Computed values

La₂Ni₂In in Cmmm by r2SCAN meta-GGA -> compression modulus 65 GPa
Ni3Ge2 in P63/m by r2SCAN meta-GGA -> compression modulus 175 GPa
Hf₂BN in P6̄m2 by r2SCAN meta-GGA -> compression modulus 231 GPa
SnSiO₃ in R3̄ by r2SCAN meta-GGA -> compression modulus 41 GPa
Mo3N in Amm2 by r2SCAN meta-GGA -> compression modulus 303 GPa
LiCo₃₄BO₃₆ in Pm by r2SCAN+U -> compression modulus 141 GPa
Li3SrSiO3N in P-1 by r2SCAN meta-GGA -> compression modulus 84 GPa
AgV₂O₆ in P1̄ by r2SCAN+U+rVV10 -> compression modulus 36 GPa
InW₂N₃ in P6̄m2 by r2SCAN+rVV10 -> compression modulus 253 GPa
ordered In₀.₅Ga₀.₂₅Al₀.₂₅As in Pc by r2SCAN meta-GGA -> compression modulus 65 GPa
ScZrN₂ in Cmmm by DFT (PBEsol) -> compression modulus 244 GPa
CaSnS₂ in R3̄m by r2SCAN+rVV10 -> compression modulus 62 GPa
Ti₉S₂₈ in P321 by r2SCAN+rVV10 -> compression modulus 41 GPa
RbLiBa₂Th₄CO₃F₁₂ in Cmmm by r2SCAN+rVV10 -> compression modulus 97 GPa
YPd4HgCd in Cmmm by DFT-LDA -> compression modulus 153 GPa
LuPd₇ in Fm3̄m by r2SCAN meta-GGA -> compression modulus 165 GPa